Simulation summary

Compound; Space group; Case; Method; Calculated band-gap energy [eV]
y-Y2Si2O7; -; +1% (001) biaxial strain; DFT-HSE06; 7.03
CH3Cl; No. 14; under 4 GPa; DFT (LDA); 4.99
LiAgCrO4; No. 82; -; DD-RSH-CAM; 4.06
Ti2Ir7; No. 69; -; DFT-PBEsol; 0.00